r²SCAN run on Zr₂HgPbN in P3̄m1 finished: theoretical band gap E_g = 0.0 eV
HSE06 run on delafossite AgCoO2 in R-3m finished: theoretical band gap E_g = 2.7 eV
HSE06 run on AlHF₂ in Cc finished: theoretical band gap E_g = 6.8 eV
HSE06 run on LiNbCl₆ in R3̄ finished: theoretical band gap E_g = 3.1 eV
r²SCAN run on monoclinic ThC₂ finished: theoretical band gap E_g = 0.0 eV [observed: band gap = 0 eV (metallic, no gap)]
HSE06 run on BiIO₆ in R3 finished: theoretical band gap E_g = 2.6 eV
evGW0 run on LiSi₅BO₁₂ in P2 finished: theoretical band gap E_g = 8.8 eV
r²SCAN run on LaPtGeSi₂ in P4/nmm finished: theoretical band gap E_g = 0.0 eV